Computed values

| Compound | System | Method | Remark | Initial-state C 1s CLS vs. C with 2 F and one C as nearest neighbors in C$_4$F$_6$ vapor [eV] |
|---|---|---|---|---|
| clean m-HfO$_2$(001) | C atom (in C4F4; bonded to 2 F and C, and to O of the surface) of reacted hexafluorobutadiene (split into C4F4 (on Hf and O) and 2 × F (on Hf)), adsorption density 0.95 nm⁻² | r²SCAN ΔSCF on r²SCAN+rVV10 geometries | not checked against measurements; the surface is metastable, as it has a lower form; other products may be lower | 1.48 |